Simulation summary

Task: estimate the rigid-ion Morse (force field) result for cubic O3SrTi (No. 221) (under biaxial strain of +2.4% in the (111) plane, other dimensions fixed).
Answer: strain energy per atom 17.10 meV per atom and mean biaxial stress (tension positive) 8.928 GPa